Calculated properties

tetragonal InKS2 [I-4m2] was studied in PBEsol, where its K0 equals 34 GPa.
Within PBEsol, tetragonal Zn4In3Pd [P4/mmm] is found to have a K0 of 67 GPa.
Within PBEsol, LiLuAg2P2 [P-3m1] is found to have a K0 of 92 GPa.
tetragonal CuIr [P4/nmm] was studied in LDA, where its K0 equals 273 GPa.
Within PBEsol, tetragonal V2YLaO8 [I-4] is found to have a K0 of 144 GPa.
monoclinic In3Hg2CdSb3O3 [Cm] was studied in PBEsol, where its K0 equals 24 GPa.
Within LDA, monoclinic HgTi2Cl4 [C2/m] is found to have a K0 of 26 GPa.
tetragonal ZnPt6Mo [P4/mmm] was studied in PBEsol, where its K0 equals 267 GPa.
Within PBEsol, tetragonal ordered Hf0.5Zr0.5Cu [P4mm] is found to have a K0 of 133 GPa.
Within PBEsol, Sc4Ti4SiGe3 [I4mm] is found to have a K0 of 106 GPa.
Within PET-OMat-S (machine-learned potential), orthorhombic BiCu2Tl [Pmmn] is found to have a K0 of 58 GPa.
tetragonal Ga3Y6Zn2Si [I4mm] was studied in PBEsol, where its K0 equals 72 GPa.